Calculated properties

non-crystalline In-Ga oxide of metal composition In:Ga = 1:5, O atom (bonded to 2 In and 2 Ga at 1.88 to 2.32 Å), pristine structure from quench run 8 by r²SCAN with semicore states (remark: such values missed their lab check; a learned potential made the glass) → ¹⁷O quadrupolar coupling constant C_Q 1.86 MHz
non-crystalline In-Ga oxide of metal composition In:Ga = 2:1, O atom (bonded to 3 In; 3.31 Å from the defect) at an O vacancy holding one H (charge -1; as H on metal; the missing O was bonded to 2 In and 1 Ga; nearest metals In at 1.6 Å, Ga at 1.8 Å, In at 2.2 Å, In at 3.5 Å and In at 3.5 Å) by DFT-r2SCAN (remark: such values missed their lab check; a learned potential made the glass; it may ionize in a larger cell; metals trap two of the electrons, and in HSE06 such forms are almost never as stable as charge +1) → ¹⁷O quadrupolar coupling constant C_Q 3.18 MHz, EFG asymmetry parameter η 0.54
amorphous In-Ga-Zn oxide (In:Ga:Zn = 3:2:1), O atom (bonded to 1 In and 2 Ga; 2.66 Å from the defect) at an O vacancy holding two H (charge 0; as two H on metals; the missing O was bonded to 2 In and 1 Ga; nearest metals Ga at 2.0 Å, In at 2.0 Å, In at 2.2 Å, Ga at 3.2 Å and Ga at 3.4 Å) by LAK on r²SCAN geometries (remark: such values missed their lab check; a learned potential made the glass) → ¹⁷O quadrupolar coupling constant C_Q 5.09 MHz
non-crystalline In-Ga oxide of metal composition In:Ga = 1:2, O atom (bonded to 1 In and 2 Ga; 3.71 Å from the defect) at an O vacancy holding one H (charge +1; as H on metal; the missing O was bonded to 1 In and 3 Ga; nearest metals Ga at 1.9 Å, Ga at 1.9 Å, Ga at 2.2 Å, In at 2.3 Å and Ga at 3.4 Å) by DFT-r2SCAN (remark: such values missed their lab check; a learned potential made the glass) → ¹⁷O quadrupolar coupling constant C_Q 5.06 MHz, EFG asymmetry parameter η 0.71
non-crystalline Ga-Zn oxide of metal composition Ga:Zn = 5:1, O atom (neighbours Ga at 1.81 Å (which has 4 O), Zn at 1.95 Å (5 O), Zn at 2.06 Å (4 O); 2.44 Å from the defect) at an O vacancy with one H 2.9 Å away (charge -1; as H on metal; the missing O was bonded to 3 Ga; the metals nearest to the vacant site are Ga at 1.6 Å, Ga at 1.6 Å, Ga at 2.1 Å, Ga at 3.4 Å and Ga at 3.4 Å) by DFT-r2SCAN (remark: such values missed their lab check; a learned potential made the glass; metals trap two of the electrons) → ¹⁷O quadrupolar coupling constant C_Q 4.46 MHz, EFG asymmetry parameter η 0.66
amorphous oxide with a metal composition of In:Ga:Zn = 1:4:1, O atom (bonded to 2 Ga and 2 Zn; 2.87 Å from the defect) at interstitial H (charge +1; as a hydroxyl; nearest metals Ga at 2.3 Å, Zn at 2.4 Å, Zn at 2.4 Å, Ga at 2.7 Å and Ga at 3.0 Å) by DFT-r2SCAN (remark: such values missed their lab check; a learned potential made the glass) → ¹⁷O quadrupolar coupling constant C_Q 4.32 MHz, EFG asymmetry parameter η 0.61
amorphous In-Zn oxide (In:Zn = 2:1), O atom (bonded to 3 In and 1 Zn; 3.52 Å from the defect) at an O vacancy (charge +2; the missing O was bonded to 4 In; nearest metals In at 2.3 Å, In at 2.4 Å, In at 2.5 Å, In at 2.8 Å and Zn at 3.4 Å) by HSE06 on r²SCAN geometries (remark: such values missed their lab check; a learned potential made the glass; the sign means little, as η is near 1) → ¹⁷O quadrupolar coupling constant C_Q -1.85 MHz
amorphous Ga-Zn oxide (Ga:Zn = 2:1), O atom (bonded to 2 Ga and 2 Zn; 3.75 Å from the defect) at interstitial H (charge -1; as a hydroxyl; nearest metals Ga at 2.5 Å, Ga at 2.7 Å, Ga at 3.1 Å, Ga at 3.3 Å and Ga at 3.3 Å) by HSE06 on r²SCAN geometries (remark: such values missed their lab check; a learned potential made the glass; metals trap two of the electrons; includes a lasting rearrangement of the glass) → ¹⁷O quadrupolar coupling constant C_Q -3.26 MHz
amorphous oxide with a metal composition of In:Ga:Zn = 2:3:1, O atom (bonded to 3 Ga; 3.26 Å from the defect) at an O vacancy (charge 0; the missing O was bonded to 2 In, 1 Ga and 1 Zn; nearest metals Zn at 1.4 Å, In at 1.8 Å, In at 2.3 Å, Ga at 2.7 Å and Ga at 3.8 Å) by DFT-r2SCAN (remark: such values missed their lab check; a learned potential made the glass) → ¹⁷O quadrupolar coupling constant C_Q 5.60 MHz, EFG asymmetry parameter η 0.24
a-Ga₂O₃, O atom (bonded to 3 Ga; 2.92 Å from the defect) at an O vacancy with one H 2.9 Å away (charge -1; as H on metal; the missing O was bonded to 3 Ga; the metals nearest to the vacant site are Ga at 1.3 Å, Ga at 1.6 Å, Ga at 2.6 Å, Ga at 3.5 Å and Ga at 3.5 Å) by DFT-r2SCAN (remark: such values missed their lab check; a learned potential made the glass; metals trap two of the electrons) → ¹⁷O quadrupolar coupling constant C_Q 6.54 MHz, EFG asymmetry parameter η 0.19